Computed values

## GaN(0001) surface with hydrogen adatoms, neutral As atom on N's site, three-quarters of the surface atoms H-terminated, A = 1.05 nm² per cell
RPBE//r2SCAN+rVV10 results
remark: r2SCAN+rVV10 missed its lab check; includes a rearrangement of the surface
energy change on moving the atom from the sixth to the fourth layer: -0.37 eV